First-principles data

compound & symmetry & theory & modulus of rigidity [GPa] & elastic modulus [GPa] \\
\hline
orthorhombic SiS2 & Ibam & r2SCAN+D4 & 8 & 20 \\
BeV2O6 & P-1 & r2SCAN+U & 20 & 48 \\
CrNb4V2SiO20 & P-4 & r2SCAN & 48 & 107 \\
Zr4Ni2In5 & P2/m & r2SCAN & 57 & 143 \\
PdGe2 & Cmce & PBEsol & 37 & 100 \\
Mg9In2O12 & P-3m1 & r2SCAN & 100 & 247 \\
TiWSiO7 & P21 & r2SCAN & 28 & 72 \\
LiSc4Fe3Ir8 & Pm-3m & r2SCAN & 83 & 218 \\
Mg3Pt3Au2Be & P-62m & r2SCAN & 39 & 107 \\
Ti3Cd2B4 & P-3m1 & PBEsol & 86 & 216 \\
LiTa2N3 & P3112 & r2SCAN & 180 & 443 \\
K2NaSrCaY3Mn4O16 & P1 & r2SCAN & 63 & 160 \\
Hf16AgC12S8 & R-3m & r2SCAN & 38 & 99 \\
FeB2 & P63/mmc & r2SCAN & 190 & 460 \\
K4Na4Tl3InAl4F24 & P-43m & r2SCAN+rVV10 & 28 & 73 \\
HfPt6Sn & P4/mmm & r2SCAN & 85 & 226 \\
ZrTaN2 & P63/mmc & r2SCAN & 146 & 377 \\
Re5IrAl7 & I4mm & PBEsol & 113 & 290 \\
Zr2Re7N14 & Ama2 & r2SCAN & 111 & 286 \\
TaMoO5 & C2/c & r2SCAN+U & 92 & 240 \\
Y2O2(CO3) & Cmcm & r2SCAN & 57 & 151 \\
SnSi7 & I-42m & r2SCAN+rVV10 & 60 & 147 \\
LiSbO3 & Pnna & r2SCAN & 71 & 176 \\
HoB4 & P4/mbm & r2SCAN & 149 & 353 \\